crystal & space group & case & method & remark & result \\
\hline
Ni$_{5}$CuSi$_{4}$ & P4/mmm & - & vdW-DF-cx & - & average DOS within approximately ±0.2 eV of the Fermi level 0.359 states/eV per atom \\
Sc$_{4}$AuAg$_{2}$Cd & R$\bar{3}$m & - & r2SCAN & - & average DOS within approximately ±0.2 eV of the Fermi level 0.755 states/eV per atom; Hill shear modulus 36.40 GPa; isotropic Young's modulus in the Voigt–Reuss–Hill (VRH) scheme 96.29 GPa; elastic stiffness c11 149.3 GPa; elastic stiffness c12 68.66 GPa; elastic stiffness c13 53.18 GPa \\
RuCo$_{2}$CuAl$_{4}$ & I4/mmm & -1.5% isotropic strain within the (001) plane & r2SCAN & - & average DOS within approximately ±0.2 eV of the Fermi level 0.256 states/eV per atom; energy difference ΔE with respect to the unstrained lattice 4.498 meV/atom; average in-plane stress (tensile positive) -4.304 GPa \\
ZrIrNiSn & R3m & uniaxial [11$\bar{2}$0] strain of +1.2% & r2SCAN & doubtful & average DOS within approximately ±0.2 eV of the Fermi level 0.711 states/eV per atom; average Fermi velocity 3.286 10⁵ m/s; energy difference ΔE with respect to the unstrained lattice -0.026 meV/atom; uniaxial tensile stress (negative in compression) 1.204 GPa \\
HfNb$_{2}$MoAs$_{4}$ & Pmm2 & - & SCAN & doubtful: the average over energy may be far from the value at the Fermi level itself, and can even change the other way & average DOS within approximately ±0.2 eV of the Fermi level 0.256 states/eV per atom \\
NiPtBi$_{3}$ & P2$_{1}$/m & uniaxial [001] strain of -1.5% & LDA & - & average DOS within approximately ±0.2 eV of the Fermi level 0.536 states/eV per atom \\
Cu5Zn2Ga & I4/mmm & +2.4% uniaxial strain along [110] & PBEsol & - & average DOS within approximately ±0.2 eV of the Fermi level 0.274 states/eV per atom; energy difference ΔE with respect to the unstrained lattice 1.287 meV/atom; uniaxial tensile stress (negative in compression) 0.728 GPa \\
La$_{4}$Ir$_{3}$Ge & Pmm2 & P = 3 GPa & r2SCAN & - & average DOS within approximately ±0.2 eV of the Fermi level 0.524 states/eV per atom \\